Q: What does r2SCAN meta-GGA give for Sc3PdAg3O8 [C2/m]?
A: The highest polar longitudinal frequency is 644 cm-1.

Q: What does r2SCAN and HSE06 give for Ba2EuNbO6 [C2/c]?
A: The highest polar longitudinal frequency is 754 cm-1.

Q: What does r2SCAN meta-GGA give for Ba2SnS3F2 [Pnma]?
A: The highest polar longitudinal frequency is 420 cm-1.

Task: estimate the r2SCAN+U and HSE06 result for SnMnNi2O6 [R3].
Answer: highest polar longitudinal frequency 709 cm-1

Q: What does r2SCAN meta-GGA give for Na3Th(PO4)(P2O7) [P-1]?
A: The highest polar longitudinal frequency is 1234 cm-1.

Q: What does r2SCAN meta-GGA give for Sr2Cu2ZrS5 [C2/m]?
A: The highest polar longitudinal frequency is 339 cm-1.

Q: What does r2SCAN meta-GGA give for Mg2V2O7 [C2/m]?
A: The highest polar longitudinal frequency is 1032 cm-1.

Q: What does r2SCAN meta-GGA give for GaIn3O6 [R-3]?
A: The highest polar longitudinal frequency is 645 cm-1.

Q: What does r2SCAN meta-GGA give for Ag6TeO6 [R-3]?
A: The highest polar longitudinal frequency is 599 cm-1.

Task: estimate the r2SCAN meta-GGA result for V3BiSr2O11 [P-1].
Answer: highest polar longitudinal frequency 985 cm-1

Task: estimate the r2SCAN meta-GGA result for Sr3CaF8 [I4/mmm].
Answer: highest polar longitudinal frequency 409 cm-1

Task: estimate the r2SCAN+U+rVV10 and HSE06 result for MoOF [P3m1].
Answer: highest polar longitudinal frequency 648 cm-1